Computed values

Within vdW-DF2, orthorhombic HfNbPt14 (space group Cmmm) (remark: doubtful: it includes the strain energy of another functional's geometry) is found to have a formation energy referenced to the I4/mmm phases of HfPt7 and NbPt7 of -0.182 meV/atom.